Computed values

At the PBE level, a neutral Zn vacancy in ZnO in F-43m (32-atom cell) (remark: doubtful: the moment doesn't fit the electron count, so bands are partly filled on this k-mesh) shows a total spin magnetic moment of the cell of 1.146 μB and a largest local magnetic moment (spin contribution) of 0.141 μB. At the PBE+D2 level, the neutral Ge vacancy (V$_{Ge}$) (site 3 of 5) in SiGe$_5$N$_8$ in #9 (28-atom cell) shows a total spin magnetic moment of the cell of 4 μB and a largest local magnetic moment (spin contribution) of 0.597 μB. According to LAK, In incorporated on the Cd sublattice (In$_{Cd}$) in CdPtF$_6$ in #148 (1 in 4) (remark: doubtful) has a total spin magnetic moment of the cell of 1 μB. According to optB88-vdW, Ga substituting for W in 2H-WS2 in P63/mmc (under +4.5% of biaxial strain in the (0001) plane, 1 in 8) (remark: doubtful) has a total spin magnetic moment of the cell of 0.087 μB and a largest local magnetic moment (spin contribution) of 0.017 μB. According to LDA, N incorporated on the O sublattice (N$_{O}$) (site 2 of 3) in MoO$_3$-II (1 in 24) has a total spin magnetic moment of the cell of 1 μB and a largest local magnetic moment (spin contribution) of 0.606 μB. At the r2SCAN+D3(BJ) level, Ti incorporated on the Bi sublattice (Ti$_{Bi}$) (site 1 of 3) in Bi$_3$SbSe$_3$Te$_3$ in #1 (1 in 9) shows a total spin magnetic moment of the cell of 1 μB and a largest local magnetic moment (spin contribution) of 0.838 μB. According to PBE, a neutral C interstitial defect (C$_{i}$) in rutile-type VF$_2$ (24-atom cell) has a total spin magnetic moment of the cell of 20 μB. At the PBE level, a neutral N vacancy (site 2 of 2) in β-Si3N4 in P63/m (28-atom cell) shows a total spin magnetic moment of the cell of 1 μB and a largest local magnetic moment (spin contribution) of 0.268 μB. According to PBEsol, Sb incorporated on the Ge sublattice (Sb$_{Ge}$) in scheelite-type HfGeO$_4$ (1 in 4) has a total spin magnetic moment of the cell of 0.976 μB and a largest local magnetic moment (spin contribution) of 0.248 μB. At the r2SCAN level, Ge incorporated on the Cr sublattice (Ge$_{Cr}$) in MnCr$_2$O$_4$ in #216 (1 in 8) (remark: doubtful: the moment doesn't fit the electron count, so bands are partly filled on this k-mesh) shows a total spin magnetic moment of the cell of 20.16 μB and a largest local magnetic moment (spin contribution) of 3.911 μB. According to r2SCAN, N incorporated on the O sublattice (N$_{O}$) (4-fold site) in CsSbP$_2$O$_8$ in #147 (12.5% N) has a total spin magnetic moment of the cell of 1 μB. According to r2SCAN, Mn incorporated on the Co sublattice (Mn$_{Co}$) (site 2 of 3) in Li$_4$Co$_3$OF$_8$ in #8 (1 in 9) has a total spin magnetic moment of the cell of 27 μB. At the PBE0 level, N incorporated on the O sublattice (N$_{O}$) (site 3 of 6) in TaVO$_5$ in #25 (10% N) (remark: doubtful) shows a total spin magnetic moment of the cell of 1 μB and a largest local magnetic moment (spin contribution) of 0.881 μB. At the PBEsol level, Ge substituting for Al in wurtzite AlN in P63mc (1 in 18) shows a total spin magnetic moment of the cell of 0.924 μB and a largest local magnetic moment (spin contribution) of 0.190 μB. According to mBJ, Ca incorporated on the Y sublattice (Ca$_{Y}$) in scheelite-type YAsO$_4$ (1 in 4) has a total spin magnetic moment of the cell of 1 μB and a largest local magnetic moment (spin contribution) of 0.132 μB. At the r2SCAN level, O incorporated on the N sublattice (O$_{N}$) (next to 1 In and 3 Y) in Y$_3$Al$_2$InN$_6$ in #157 (16.7% O) shows a total spin magnetic moment of the cell of 0.984 μB and a largest local magnetic moment (spin contribution) of 0.145 μB.